Simulation summary

Crystal & Space group & Method & Result \\
\hline
NbPtGa & F-43m & r²SCAN & heat of formation -0.73 eV per atom \\
CaSb$_2$ & P2$_1$/m, #11 & AM05 & density of states N(E) averaged over approximately E$_F$ ± 0.4 eV 0.343 states/eV per atom \\